First-principles data

When an O atom (bonded to 2 In and 1 Zn; 2.56 Å from the defect) at an O vacancy holding one H (charge -1; as H on metal; the missing O was bonded to 3 In and 1 Zn; nearest metals In at 1.7 Å, Zn at 2.0 Å, In at 2.5 Å, In at 2.7 Å and In at 2.8 Å) in low-density a-InGaZnO$_4$ (ρ = 5.53 g/cm³) is calculated with r²SCAN (remark: such values missed their lab check; a learned potential made the glass; it may ionize in a larger cell; metals trap two of the electrons, and in HSE06 such forms are almost never as stable as charge +1), the quadrupole coupling C_Q of ¹⁷O is 4.15 MHz and the field-gradient asymmetry η is 0.53.